zinc tungstate(010) slab [P2₁/c, No. 14], 9.3 Å thick layer by HISS (remark: doubtful: the cells may differ in a second way, such as a distortion that only some of them made, so their differences needn't come from the stated change) → theoretical band gap 5.32 eV